DFT results

formula, space group, system, method, remark, result
amorphous Al₂O₃ with 7.2×10¹⁴ OH/cm², -, "reaction CHO2* + H2 → HCOOH + H* at a full inhibitor layer of HCOOH (bound by HCOOH + OH* → CHO2* + H2O; 4.5 per nm²), 1.11 nm² surface unit cell", HSE06-D3(BJ)//r2SCAN+rVV10, r2SCAN+rVV10 missed its lab check on layers' densities and losses; one patch of a glass that a learned potential made; the slab has a lower form, activation barrier (from the adsorbed state) 1.49 eV; transition-state energy (relative to the separated reactants) 1.40 eV; reaction energy (from the separated reactants to the adsorbed products) 1.09 eV; reaction energy (from the separated reactants to the separated products) 2.05 eV; desorption energy of the gaseous product 0.97 eV
α-quartz SiO2, P3221, "Ge on Si's site next to N on O's site, charge +1, spin 1, about C1 symmetry, nucleus: N with 1 Si at 1.81 Å and 1 Ge at 1.90 Å, part of the defect and with the most spin", DD-PBE0 on HSE06 geometries, -, isotropic ¹⁴N hyperfine coupling a 34.8 MHz; axial ¹⁴N hyperfine coupling b (A∥ = a + 2b) -22.6 MHz; quadrupole coupling eQVzz/h of ¹⁴N -4.36 MHz; net spin on the atom (in its Voronoi cell) 1.856 electrons
elementary step CF₃* + * → CF₂* + F* on Mo(110), -, -, optB88-vdW//rev-vdW-DF2, not checked against measurements, reaction energy (each species adsorbed separately) -1.02 eV
intergranular diffusion of Al along the Σ5 (210)[001] symmetrical tilt boundary in fcc Cu, -, -, DFT (PBEsol), the same calculation in r2SCAN missed its lab check, migration barrier of the pair of substitutional Al and a vacancy on Cu sites (along [001]) 0.57 eV; migration barrier of the pair of substitutional Al and a vacancy on Cu sites (along [1-20]) 0.57 eV; migration barrier of the Al interstitial or interstitialcy (along [001]) 0.76 eV; migration barrier of the Al interstitial or interstitialcy (along [1-20]) 0.99 eV
monoclinic HfO2, P21/c, "interstitial N, charge 0, spin 1/2, about C1 symmetry, nucleus: Hf with 7 O at 2.07 to 2.30 Å and 1 N at 2.21 Å, 2.21 Å from the atom with the most spin", HSE06 hybrid DFT, the isotropic part lacks core polarization, principal ¹⁷⁷Hf hyperfine value (smallest in size) -11.5 MHz; principal ¹⁷⁷Hf hyperfine value (middle in size) -12.0 MHz; principal ¹⁷⁷Hf hyperfine value (largest in size) -12.4 MHz
"disordered RuO2 layer on Ru(0001), with 3.8 OH per nm² (a model of ruthenium's native oxide)", -, "reaction MoCl5 → MoCl4* + Cl* at a full inhibitor layer of acetic acid (bound by AcOH + OH* → C2H3O2* + H2O; 3.8 per nm²), 1.57 nm² cell", r2SCAN+rVV10, one patch of a glass that a learned potential made; other bonds change too, Bader charge of the reacting Ru atom at the transition state 1.60 e; Bader charge of the reacting Mo atom at the transition state 2.05 e; Bader charge of the reacting Cl atom at the transition state -0.46 e
reaction TiHCl(g) + e⁻ → TiCl(g) + H⁻(g), -, -, CCSD(T)//ωB97X-D3(BJ), not checked against measurements, thermochemical threshold energy at 0 K 2.16 eV
"O vacancy (V_O) in an MIM stack of amorphous HfO₂ with TaN(001) electrodes, 4.8 more O atoms/nm²", -, "interface #1, 4.1 Å from the electrode's outermost atomic layer, in amorphous HfO₂, CN = 3 (Hf), 8.0×10¹³/cm²", r2SCAN meta-GGA, one site in one model; includes a wider rearrangement of the stack; not checked against measurements, formation energy at the electrode's Fermi level (against O2 molecules) 5.82 eV; scavenging energy to move this site's O into the electrode (negative if favourable) (in a vacancy of N that the electrode already has) 3.91 eV; energy to move this site's O to the nearer interface (negative if favourable) 2.36 eV
reactant complex of the gas-phase reaction Mo(MeCp)(CO)2(NO) + SiH(NH2)3 → MoH(CO)2(NO) + Si(NH2)3(cyclo[C(CH3)CHCHCHCH]), -, singlet; second reactant: a molecular model of a hydride on nitride; surface modeled: silicon nitride, ωB97X-D3(BJ), -, entropy at 298 K and 1 bar relative to the separated reactants -163.1 J/(mol K); total Hirshfeld charge on the first reactant's atoms 0.02 e
a-In–Ga–Zn–O with cation ratio In:Ga:Zn = 1:4:1, -, "O atom (of a hydroxyl; neighbours Ga at 1.92 Å (which has 5 O), Ga at 2.04 Å (5 O), In at 2.55 Å (6 O); H at 0.991 Å; 0.99 Å from the defect) at interstitial H (charge -1; as a hydroxyl; nearest metals Ga at 2.4 Å, Ga at 2.5 Å, In at 2.6 Å, Ga at 2.7 Å and In at 2.9 Å)", HSE06 on r2SCAN geometries, "such values missed their lab check; a learned potential made the glass; metals trap two of the electrons, and in HSE06 such forms are almost never as stable as charge +1; includes a lasting rearrangement of the glass; the sign means little, as η is near 1", quadrupole coupling C_Q of ¹⁷O 4.65 MHz; field-gradient asymmetry η 0.97
amorphous InGaZnO4 of low density (5.53 g/cm³), -, "Zn atom (bonded to 4 O; 3.99 Å from the defect) at an O vacancy holding one H (charge +1; as H on metal; the missing O was bonded to 2 In and 1 Ga; nearest metals In at 2.1 Å, In at 2.2 Å, Ga at 2.9 Å, Zn at 3.8 Å and Zn at 4.1 Å)", HSE06 on r2SCAN geometries, such values missed their lab check; a learned potential made the glass, quadrupole coupling C_Q of ⁶⁷Zn -24.1 MHz
interstitial Co atom in borosilicate glass with a B:Si ratio of 4:15, -, "charge +1, Fermi level at the gap centre, ⟨lowest-energy site⟩ averaged over the simulation cells", DD-PBE0 on r2SCAN geometries, not checked against measurements; the glass is a bond-switching model, solution energy (against a free Co atom) -1.72 eV
Si₂₇C₁₈O₄₅H₅₄ model of porous organosilicate glass (SiCOH) with two methyls for every three silicon atoms, -, "one CO2 molecule, lowest-energy interstitial site of one cell, centre 2.99 Å from the nearest pristine host atom, shortest contact with the host O···H 2.53 Å, static configuration", r2SCAN+rVV10, the glass is a bond-switching model, harmonic wavenumber of the guest with the glass held still (highest mode) 2420 cm-1; harmonic wavenumber of the guest with the glass held still (2nd highest mode) 1360 cm-1; harmonic wavenumber of the guest with the glass held still (3rd highest mode) 640 cm-1; harmonic wavenumber of the guest with the glass held still (4th highest mode) 640 cm-1; harmonic wavenumber of the guest with the glass held still (5th highest mode) 100 cm-1; harmonic wavenumber of the guest with the glass held still (6th highest mode) 80 cm-1
the reaction cyclo[CCCH2CHCCHCH2CH]* → cyclo[CCCH2CHCCCH2CH]* + H* on Ir(111), -, -, optB88-vdW//rev-vdW-DF2, not checked against measurements, reaction energy (each species adsorbed separately) -0.05 eV
P-doped 2H-WSe₂ (P63/mmc) with 1.56% of Se sites substituted (5.0×10²⁰ cm⁻³), -, "neutral impurities arranged periodically in the bulk layered host, at the pure host's r2SCAN+rVV10 lattice constants", r2SCAN+rVV10, "not checked against measurements; rough, as the carriers share unlike valleys", mean linear lattice strain if the cell were freed -0.143 %; lattice strain along c if the cell were freed -0.589 %; lattice strain perpendicular to c if the cell were freed 0.080 %; linear lattice strain per dopant density -2.83 Å³; theoretical change in the band gap from the dopants' lattice strain alone -0.029 eV
*CH₃CH(CH₃)NCH → *CH₃C(CH₃)NCH + *H on CoSi₂(111) (Si-terminated), -, -, r2SCAN+rVV10//rev-vdW-DF2, the same calculation in rev-vdW-DF2 missed its lab check, activation barrier from the adsorbed reactant 1.20 eV
the reaction CH3* → CH2* + H* on Al-terminated θ-CuAl2(001) precovered with 4.1 CH3 per nm², -, 1.46 nm² cell, rev-vdW-DF2, not checked against measurements; the surface itself rearranges, reaction energy (each species adsorbed separately) -0.18 eV
H interstitial near the amorphous HfO₂/amorphous InGa₃Zn₂O₈ interface, -, "on the a-HfO₂ side, 3.4 Å from interface 2, bonds: 1 O at charge +1, 2 Hf at charge -1, Fermi level at the valence band maximum of a-InGa₃Zn₂O₈, chemical potential from H₂ molecules", HSE06 hybrid DFT, one site in one model; not checked against measurements, formation energy (charge +1) -2.85 eV; formation energy (charge 0) 2.43 eV; formation energy (charge -1) 4.46 eV
"SiMe3(OH) adsorbed on bare Si(100), with buckled dimers (p(2×2))", -, molecularly adsorbed at 0.85 per nm², r2SCAN+rVV10, "this method missed its lab check; at best metastable, as a reacted form is lower in r2SCAN+rVV10", adsorption energy (negative if bound) -1.37 eV
gas-phase dissociation SiHEt2⁻ → SiEt2 + H⁻, -, -, ωB97M-V//ωB97X-D3(BJ), not checked against measurements, dissociation energy at 0 K 3.02 eV
an isolated pair of neutral P and Ba atoms, -, "lowest electronic state found, head-on collision, by centre-of-mass energy", scalar-relativistic LDA, not checked against measurements, distance of closest approach (at 1 eV) 1.922 Å; distance of closest approach (at 3 eV) 1.832 Å; distance of closest approach (at 10 eV) 1.644 Å; distance of closest approach (at 30 eV) 1.413 Å; distance of closest approach (at 100 eV) 1.120 Å; distance of closest approach (at 300 eV) 0.827 Å
an isolated pair of neutral Sc and Pd atoms, -, "lowest electronic state found, head-on collision, by centre-of-mass energy", scalar-relativistic CCSD(T), not checked against measurements, distance of closest approach (at 1000 eV) 0.592 Å; distance of closest approach (at 3000 eV) 0.4054 Å
*CH₃OH → *CH₂OH + *H on Mo₅Si₃(110) (Si-terminated), -, -, harmonic transition-state theory on optB88-vdW//rev-vdW-DF2, the same calculation in rev-vdW-DF2 missed its lab check on barriers, "log10 of the forward rate constant in s⁻¹ (200 °C) 2.8; log10 of the forward rate constant in s⁻¹ (300 °C) 4.5; log10 of the forward rate constant in s⁻¹ (400 °C) 5.6; log10 of the backward rate constant in s⁻¹ (300 °C, per site at unit coverages) 2.6; log10 of the reaction probability per collision from the gas (300 °C) -6.9"
interstitial H in amorphous In-Ga-Zn oxide (In:Ga:Zn = 2:3:1), -, 174-atom sample no. 4, HSE06 (relaxed in HSE06) + transition-state theory with r2SCAN prefactors, "a learned potential made the glass; the activation energy is too high, to judge by measurements", "log10 of the defect's diffusivity in cm²/s (charge +1, at 100 °C) -18.9; log10 of the defect's diffusivity in cm²/s (charge +1, at 200 °C) -15.4; log10 of the defect's diffusivity in cm²/s (charge +1, at 300 °C) -13.1; log10 of the defect's diffusivity in cm²/s (charge +1, at 400 °C) -11.5"
rutile TiO₂/SnO₂ (100) superlattice, -, "alternating 1 and 3 cation layers, zero stress, space group P2, axes of the ideal rutile cell", DFT (PBEsol), not checked against measurements, lattice constant a 4.733 Å; lattice constant b 4.732 Å; lattice constant c 3.152 Å; volume per formula unit 35.30 Å³; largest deviation of a cell angle from 90° 0.4 degrees
B-Ta₂O₅, -, Pb incorporated on the Ta sublattice (PbTa), HSE06 hybrid DFT, "spin-orbit coupling matters here, and is left out; the host's gap is unsure; not checked against measurements", transition level above valence band (0/-1) 0.95 eV; transition level below conduction band (0/-1) 3.81 eV; transition level above valence band (-1/-3) 3.37 eV; transition level below conduction band (-1/-3) 1.39 eV
Ni₂Si, Pnma, "Ti incorporated on the Ni sublattice (TiNi), Wyckoff 4c site of Ni, shortest interatomic distance 2.29 Å (to Si)", r2SCAN + defect scattering theory, not checked against measurements, residual resistivity in the dilute limit (averaged over directions) 42.5 μΩ cm per at.%; residual resistivity in the dilute limit (along a) 40.1 μΩ cm per at.%; residual resistivity in the dilute limit (along b) 38.5 μΩ cm per at.%; residual resistivity in the dilute limit (along c) 48.9 μΩ cm per at.%
zinc-blende InP, F4̄3m, "O interstitial (Oᵢ), most stable configuration of each charge state", r2SCAN meta-GGA, -, lowest principal value of the elastic dipole (positive if it expands the crystal) (charge 0) 2.9 eV; middle principal value of the elastic dipole (positive if it expands the crystal) (charge 0) 3.1 eV; highest principal value of the elastic dipole (positive if it expands the crystal) (charge 0) 11.7 eV
"H-containing amorphous SiBCN (8 at.% H, simulated as Si₂₈B₂₄N₅₄C₈H₁₀)", -, "one HF molecule, lowest-energy solute site in one amorphous cell, centred 2.58 Å from the nearest atom of the solute-free host, minimum solute–host separation r(H–N) = 1.60 Å", r2SCAN on r2SCAN+rVV10 geometries, "not checked against measurements; the glass is a bond-switching model; for the intact gas, which may also react with the glass", "solution energy (from the free gas, negative if bound) -0.70 eV"
Al₂Y, Fd3̄m, substitutional Y on the Al sublattice paired with a single Al vacancy, DFT (PBEsol), not checked against measurements, binding energy (positive if they attract) (Al vacancy and Y on Al's site) 0.52 eV
gaseous Mo(NtBu)(NH2)⁻, -, "triplet, anion of: amido(tert-butylimido)molybdenum", ωB97X-D3(BJ), -, zero-point energy 4.067 eV
"Hf₀.₅Zr₀.₅O₂ with the monoclinic P21/c structure, Pb acceptors on 6.25% of the cation sublattice, O-site vacancies (3.12%) providing charge compensation", -, "cell and ions relaxed to zero stress, single Hf₁₅Zr₁₅Pb₂O₆₂ SQS cell", HSE06 on r2SCAN+rVV10 geometries, not checked against measurements, energy relative to the polar Pca21 phase -35.6 meV per formula unit